Computed values

## TlSnSbO6 in P42nm
DFT-HSE06 results
calculated Eg (direct): 1.76 eV
calculated Eg (with SOC): 1.67 eV
calculated direct gap Eg,dir with spin-orbit coupling included: 1.78 eV

## La2MgAl3 in R-3m
DFT-r2SCAN results
mean Bader charge on lanthanum atoms: 1.04 e
mean Bader charge on magnesium atoms: 1.34 e
mean Bader charge on aluminum atoms: -1.14 e

## Ca2AuSn2 in C2/m
DFT-r2SCAN results
unscreened free-carrier plasma energy ħω_p: 3.32 eV
smallest principal value of unscreened ħω_p: 2.53 eV
lowest plasmon energy: 12.27 eV
solar-weighted absorptance of an optically thick sample: 51 %
visible transmittance T_vis at a film thickness of 10 nm: 24 %
bandwidth of hyperbolic dispersion: 0.11 eV

## La2NiAgC in P4/mmm
DFT-r2SCAN results
electronic density of states at the Fermi level N(EF): 0.82 per eV per atom

## Cu3Mn2F12·12H2O in P-1
r²SCAN+U shifted to the HSE06 gap results
long-wavelength refractive index: 1.50
ε_inf: 2.26
refractive index at a wavelength of 589 nm: 1.52
long-wavelength birefringence: 0.068
birefringence value (Δn) at λ = 589 nm: 0.081
Abbe's number: 40

## PdGe4 in P4/nbm
r²SCAN+rVV10 results
unscreened free-carrier plasma energy ħω_p: 6.09 eV
smallest principal value of unscreened ħω_p: 5.83 eV
lowest plasmon energy: 17.69 eV
localised surface plasmon Q factor (−ε1/ε2) for 633 nm light: 0.40
solar-weighted absorptance of an optically thick sample: 28 %
visible transmittance T_vis at a film thickness of 10 nm: 13 %

## RbNaAgF6 in C2
DFT-r2SCAN results
density-of-states mass of conduction electrons: 16 m0
300 K effective density of conduction-band states NC: 1.7e+21 cm^-3
separation between Ec↑ and Ec↓: 0.32 eV
hole eff. mass: 41 m0
hole DOS mass mdh: 15 m0
effective valence band density of states (300 K): 1.4e+21 cm^-3

## KAcTe4 in P4/nbm
r²SCAN+rVV10 results
average QTAIM atomic volume of K: 22.3 Å³
average QTAIM atomic volume of Ac: 26.5 Å³
average QTAIM atomic volume of Te: 43.5 Å³

## Hf3VGa2N2 in P3m1
r²SCAN + spin-orbit coupling results
orbital moment of V for c-axis magnetisation: -0.017 μB
local orbital moment on V for spin quantisation along the a axis: -0.019 μB

## TlNiPaS3 in Cmcm
r²SCAN shifted to the HSE06 gap results
calculated absorption onset relative to the band gap: 0.16 eV
absorption threshold for vertical transitions at α = 10 μm⁻¹: 1.77 eV
α_dir(589 nm): 22 per μm
ideal PCE at 0.5 μm absorber thickness (direct transitions only): 27.3 %

## C8H8Cl2CuN4O8 in C2/c
r²SCAN+rVV10 results
Vzz at the Cu nucleus: -11.1 ×10²¹ V/m²
electric field gradient asymmetry η at the copper nucleus: 0.06
magnitude of e²qQ/h at the Cu site: 59.3 MHz
maximum copper nuclear quadrupole resonance (NQR) frequency: 29.7 MHz
Vzz at the Cl nucleus: 1.25 ×10²¹ V/m²
electric field gradient asymmetry η at the chlorine nucleus: 0.40

## SrSe3 in P-421m
r²SCAN+rVV10 results
n(Se 4p) per atom summed over filled states: 4.5
occupied Se 4p band centre relative to the VBM: -2.56 eV

## CsDyCdTe3 in Cmcm
r²SCAN+rVV10 results
elastic modulus c11: 51.9 GPa
elastic modulus c12: 13.5 GPa
elastic modulus c13: 10.5 GPa
elastic modulus c22: 27.2 GPa
elastic modulus c23: 9.6 GPa
elastic modulus c33: 65.6 GPa

## La2Cd2AsPO2 in P4mm
DFT-r2SCAN results
conduction-band effective mass: 0.46 m0

## BaLaZn10 in Pmmm
DFT-r2SCAN results
wavelength at the reflectance minimum: 660 nm
reflectance at the dip: 60 %

## EuMg5Sb4 in P-3m1
r²SCAN+rVV10 results
n(Eu 5d) per atom summed over filled states: 1.5
n(Eu 4f) per atom summed over filled states: 6.9
centroid of the occupied Eu 4f PDOS (EF = 0): -0.24 eV
n(Sb 5s) per atom summed over filled states: 1.7
centroid of the occupied Sb 5s PDOS (EF = 0): -9.82 eV
n(Sb 5p) per atom summed over filled states: 4.7

## Y3RhGa5 in P-62m
DFT-r2SCAN results
wavelength at the reflectance minimum: 520 nm
reflectance at the dip: 49 %

## Ti8Sn2Te in C2/m
DFT-r2SCAN results
average QTAIM atomic volume of Ti: 14.8 Å³
average QTAIM atomic volume of Sn: 27.7 Å³
average QTAIM atomic volume of Te: 27.2 Å³

## MnPu2N2Te2 in C2/m
DFT-r2SCAN results
mean atomic volume: 20.5 A^3/atom

## ScFe4B2 in Cmmm
DFT-r2SCAN results
Re(ε) at 633 nm: -2.8
imaginary part of the relative permittivity at 633 nm: 19

## Sr21In8Pb7 in Fm-3m
DFT-r2SCAN results
remark: metallic, and in good metals electrons carry most of the heat
B/G: 1.71
longitudinal sound velocity vL: 3.19 km s⁻¹
sound velocity vT (shear mode): 1.83 km s⁻¹
average elastic wave velocity vm: 2.03 km s⁻¹
Debye temperature θD: 180 K
minimum lattice contribution to the thermal conductivity: 0.34 W/mK

## Mg2Zr2C in R-3m
DFT-r2SCAN results
abs. cross section per particle volume (small sphere in water, 400–700 nm): 22 μm²/μm³
abs. cross section per particle volume (small sphere in water, 700–1350 nm): 3.2 μm²/μm³

## Ni3FeTe4 in P-43m
DFT-r2SCAN results
Ni 3d PDOS at EF (states/eV/Ni atom): 0.74
Fe 3d PDOS at EF (states/eV/Fe atom): 0.58
Te 5s PDOS at EF (states/eV/Te atom): 0.010
Te 5p PDOS at EF (states/eV/Te atom): 0.47

## AgZn2WO6 in C2/m
DFT-r2SCAN results
elastic modulus c46: -20.4 GPa

## Ti2TaIn in P4/mmm
DFT-r2SCAN results
volume dependence of the magnetic moment, ∂ln m/∂ln V: 4.16
incompressibility K: 117 GPa

## BaLaNi2Sb2 in P-3m1
r²SCAN+rVV10 results
electronic density of states N(EF) with SO coupling: 0.39 per eV per atom

## CdZnSeS in P3m1
r²SCAN shifted to the HSE06 gap results
refractive index perpendicular to the c axis at 589 nm: 2.55
RI at 589 nm (along c): 2.56

## Y4Ni2Ga5 in P2/m
DFT-r2SCAN results
interband imaginary permittivity ε″ at 0.5 eV: 85
interband imaginary permittivity ε″ at 0.75 eV: 52
interband imaginary permittivity ε″ at 1 eV: 36
interband imaginary permittivity ε″ at 1.25 eV: 28
interband imaginary permittivity ε″ at 1.5 eV: 23
interband imaginary permittivity ε″ at 2 eV: 14

## ScSbSe in P4/nmm
DFT-r2SCAN results
bulk elastic modulus: 60 GPa

## K2SnSe3 in P-1
DFT-HSE06 results
calculated Eg (direct): 2.61 eV
calculated Eg (with SOC): 2.55 eV
calculated direct gap Eg,dir with spin-orbit coupling included: 2.55 eV

## MgCuGa2 in Cmcm
DFT-r2SCAN results
magnitude of e²qQ/h at the Cu site: 5.81 MHz
maximum copper nuclear quadrupole resonance (NQR) frequency: 2.93 MHz
Vzz at the Ga nucleus: -3.11 ×10²¹ V/m²
electric field gradient asymmetry η at the gallium nucleus: 1
magnitude of e²qQ/h at the Ga site: 12.9 MHz
maximum gallium nuclear quadrupole resonance (NQR) frequency: 7.41 MHz

## In2Te5 in C2/m
r²SCAN+rVV10 results
elastic modulus c44: 15.9 GPa
elastic modulus c55: 11.7 GPa
elastic modulus c66: 12.3 GPa
elastic modulus c15: 1.6 GPa
elastic modulus c25: -3.1 GPa
elastic modulus c35: 5.5 GPa